Calculated properties

Tb2Rh3Sn5 (Cmc21), (010) surface, ending in Rh over Sn and Sn by r2SCAN meta-GGA -> surface energy 0.96 J/m²
SnRhY(10-10) surface (P-62m), Y-terminated, with Rh beneath by r2SCAN meta-GGA -> surface energy 1.40 J/m²
ZnSrO2(101) surface (Pnma), Zn-terminated, with Sr and O beneath by r2SCAN meta-GGA -> surface energy 0.94 J/m²
AuYSi(10-10) surface (P63/mmc), terminated by Au (out of AuSi), with Si (out of AuSi) and 2 Y beneath by r2SCAN meta-GGA -> surface energy 1.52 J/m²
SrCo2As2 (I4/mmm), (101) surface, ending in As over Co by r2SCAN meta-GGA -> surface energy 0.94 J/m²
Pb2Pt3Se2(110) surface (Cmcm), Se-terminated, with Pb beneath by r2SCAN meta-GGA -> surface energy 0.41 J/m²
VCaSrF6(10-10) surface (P-31c), terminated by Ca (out of CaVF2), with 2 F, VF2 (out of CaVF2) and 2 F beneath by r2SCAN+U -> surface energy 0.82 J/m²
K2NiF4-type MgRb2F4(001) surface (I4/mmm), RbF-terminated, with MgF2 beneath by r2SCAN meta-GGA -> surface energy 0.16 J/m²
Au5V(010) surface (Cmmm), terminated by 2 Au, with VAu beneath by r2SCAN meta-GGA -> surface energy 0.97 J/m²
GaMgAgSe3(010) surface (Cm), GaMgAgSe3-terminated, with GaMgAgSe3 beneath by r2SCAN+rVV10 -> surface energy 0.46 J/m²
Mo6YbS8(01-12) surface (R-3), S-terminated, with half a plane of S and Mo beneath by r2SCAN meta-GGA -> surface energy 0.68 J/m²
In2SiS3(100) surface (P-1), In-terminated, with S beneath by r2SCAN+rVV10 -> surface energy 0.26 J/m²
stoiberite (V2Cu5O10), (10-1) surface, O-terminated, with O, O, Cu, CuO and O beneath by r2SCAN meta-GGA -> surface energy 0.93 J/m²
tilasite (CaMgAsO4F), (110) surface, O-terminated, with CaAsO beneath by r2SCAN meta-GGA -> surface energy 1.08 J/m²
Cs3NaMo2O8 (P-3m1), (0001) surface, ending in half a plane of Cs over O by r2SCAN meta-GGA -> surface energy 0.30 J/m²
NdCoGe3 (I4mm), (100) surface, ending in NdCoGe3 over NdCoGe3 by r2SCAN meta-GGA -> surface energy 1.04 J/m²